a learned potential, which relaxed it where DFT didn't gives hexagonal PdCuPb (P6_3/mmc) a volume, as a learned potential alone relaxes it of 17.09 Å³ per atom, a formation energy, as a learned potential alone relaxes it of -0.035 eV per atom and an energy above rivals, as a learned potential alone relaxes it of 166 meV per atom.
a learned potential, which relaxed it where DFT didn't predicts that orthorhombic BaZn3O4 (Pmc2_1) has a volume, as a learned potential alone relaxes it of 14.21 Å³ per atom, a formation energy, as a learned potential alone relaxes it of -2.000 eV per atom and an energy above rivals, as a learned potential alone relaxes it of 93 meV per atom.
a learned potential, which relaxed it where DFT didn't gives trigonal CsSc2TaO6 (P312) a volume, as a learned potential alone relaxes it of 18.13 Å³ per atom, a formation energy, as a learned potential alone relaxes it of -3.346 eV per atom and an energy above rivals, as a learned potential alone relaxes it of 74 meV per atom.
a learned potential, which relaxed it where DFT didn't predicts that trigonal ScZrTaO6 (P312) has a volume, as a learned potential alone relaxes it of 12.00 Å³ per atom, a formation energy, as a learned potential alone relaxes it of -3.496 eV per atom and an energy above rivals, as a learned potential alone relaxes it of 132 meV per atom.